Computed values

otherwise hydrogen-terminated Si(110) surface, band of the Si-C stretch of CH3 bonded to Si (mixed with the wag of SiH2 bonded to C and Si; one mode per cell) at the reacting site before the step SiH2CH3* → SiH* + CH4(g) (at two bonded surface atoms (Si-SiH2CH3 and Si-H)), A_cell = 1.3 nm²
functional: GGA-PBEsol
remark: not checked against measurements
I_IR per cell (E ⊥ surface): 13 km/mol

α-cristobalite SiO2(101) with 4.9 single silanols per nm², band of the O-H stretch of weakly hydrogen-bonded OH bonded to Si (one mode per cell) at the reacting site before the step O-H* + GaMe3 → O-GaMe2* + CH4, 1.6 nm² cell
functional: GGA-PBEsol
remark: not checked against measurements
I_IR per cell (E ⊥ surface): 15 km/mol